barium bismuth titanium oxide (BaBi7Ti6O24) in P1, triclinic / HSE06 / largest unsigned sphere-projected magnetic moment among oxygen sites 0.26 Bohr magnetons
C3H4KN7O in P2_1, monoclinic / r2SCAN+rVV10 / average electron effective mass 6.30 m_0